Simulation summary

According to HSE06, Ti on Ga's site in zinc-blende GaSb (F-43m) (in its lowest form at each charge) (remark: not checked against measurements) has a relaxation volume (charge -1, Fermi level at the valence band top) of 9.6 Å³, a relaxation volume (charge -1, Fermi level at the conduction band bottom) of -14.9 Å³, a slope of the formation energy with tensile biaxial strain in the (001) plane (charge -1, Fermi level at the valence band top) of -37 meV/% and a slope of the formation energy with tensile strain under uniaxial stress along [110] (charge -1, Fermi level at the valence band top) of -18 meV/%.
At the RPBE level, diffusion of the Si self-interstitial along the coincidence interface of tetragonal MoSi2(110) with bcc Ta(110) (matched at 3:7 surface cells, rotated by 24.7°, Ta strained by 1.4% and -3.1%) (remark: the same calculation in r2SCAN missed its lab check; an idealized interface) shows a segregation energy from the same defect in bulk MoSi2 (negative if bound) of -2.97 eV.
According to r2SCAN+rVV10, an As dangling bond (backed by two Ga) near the interface of Al2O3 on As-terminated GaAs(001) (0.7 Å into the GaAs from interface 1, the upper As-terminated (001) face of GaAs against Al2O3, total charge 0, reaction: among the atoms of As-H + H2O, a step that breaks As-H and O-H and forms As-As, Al-O and H-H) (remark: one path at one site in one model; not checked against measurements) has an energy of the initial state relative to the neutral passivated site alone and H2O in the gas of -0.66 eV and an energy of the final state relative to the neutral passivated site alone and H2O in the gas of -1.31 eV.
According to RPBE//r2SCAN+rVV10, the reaction Si2H6(g) → SiH3* + SiH3* (dissociative adsorption; SiH3 goes to the In atom and SiH3 to the As atom) at a threefold atom at the trench's edge and the dimer atom that it bears (bare In and bare As) on clean (001) surface of InAs in the β2(2×4) structure (2.96 nm² cell) (remark: r2SCAN+rVV10 missed its lab check on barriers; the path's product lies well above the lowest) has a reverse barrier of 0.77 eV.